Simulation summary

single Ni adatom on the Ag(110) surface / GGA-PBEsol (remark: the same calculation in r2SCAN+rVV10 missed its lab check on barriers; the adatom is metastable, as it's lower once it enters or rearranges the surface) / surface migration energy by the hopping mechanism, easiest direction 0.364 eV / hopping diffusion barrier along the second easiest direction 1.615 eV / exchange-mechanism migration barrier of the adatom at the surface 0.315 eV
lone Ru atom adsorbed on Au(111) with both in-plane lattice constants expanded by 1.5% / RPBE (remark: not checked against measurements) / surface migration energy by the hopping mechanism, easiest direction 0.088 eV / exchange-mechanism migration barrier of the adatom at the surface 0.376 eV
a single Ta adatom on Ir(111) under 3% of biaxial compression / r²SCAN+rVV10 (remark: not checked against measurements) / surface migration energy by the hopping mechanism, easiest direction 0.485 eV
single Nb adatom on the Al(111) surface / GGA-PBEsol (remark: the same calculation in r2SCAN+rVV10 missed its lab check on barriers; functionals disagree on its spin) / surface migration energy by the hopping mechanism, easiest direction 0.113 eV / exchange-mechanism migration barrier of the adatom at the surface 0.479 eV